Task: estimate the r²SCAN on r²SCAN+rVV10 geometries result for one H2O molecule in amorphous-phase Al2SiO5 (at the bottleneck of one simulation cell, within a ring of 4 Al, 2 Si and 6 O, centered 1.54 Å from the nearest atom of the unperturbed glass, shortest contact H···O 1.48 Å) (remark: not checked against measurements; a learned potential made the glass; bonds of the glass change; for the intact gas, which may also react with the glass; a lower path may be missing).
Answer: activation energy of permeability (peak of the lowest-barrier path across the glass, gas-phase reference) 0.69 eV and E_TS − E_min for diffusion (TS: highest point of the easiest path through the glass, min: lowest-energy site) 1.96 eV

Task: estimate the rev-vdW-DF2 result for an ordered monolayer of the thiol C10H5F17S (R-SH → RS* + H*, R = 1H,1H,2H,2H-perfluorodecyl, H* on a surface anion) on bare monoclinic HfO2(-111) substrate (remark: not checked against measurements; a small difference, which magnifies errors; at one density or more, protons moved, so the layer isn't quite the equation's product).
Answer: differential reaction energy per molecule from 2.29 to 3.44 molecules/nm² (negative = favorable) -1.4 eV

Q: What does r²SCAN-D4//PBE0-D3(BJ) give for the gas-phase reaction Si(CH3)3(OC(CH3)(CHC(CH3)(O))) → Hacac + Si(CH2)(CH3)2 (Hacac: acetylacetone (enol)) (remark: not checked against measurements)?
A: The ΔH_r(T = 298 K) is 261.7 kJ/mol.

Task: estimate the r²SCAN+rVV10 result for a surface O atom (bonded to H and Al, and to Mo of the adsorbate; 0.5 Å below the adsorbate-free surface's top heavy atom) beside intact adsorbed MoOCl4 on am-Al2O3 with a surface OH concentration of 7.2 per nm² (adsorbed at a surface density of 0.90 × 10¹⁴ per cm²) (remark: one small patch, and a learned potential made the glass; the surface is metastable, as it has a lower form).
Answer: interatomic distance between bonded O and H atoms 0.96 angstrom, interatomic distance between bonded O and Al atoms 1.87 angstrom and d(O–Mo_ads) 2.22 angstrom